Calculated properties

Crystal & Symmetry & Case & Theory & Result \\
\hline
NiPS & P2$_{1}$/c & start: r²SCAN & G0W0 from r²SCAN & minimum direct band gap E$_{g}$ (G0W0 on r2SCAN) 0.93 eV \\
ThReOsP$_{2}$ & I$\bar{4}$m2 & - & DFT (r2SCAN) & ρ$_{calc}$ 13.04 g/cc; decomposition energy ΔE$_{d}$ (compound minus competing phases) 126 meV/atom; E$_{coh}$ 6.46 eV/atom; DOS(E$_{F}$) 0.31 per eV per atom \\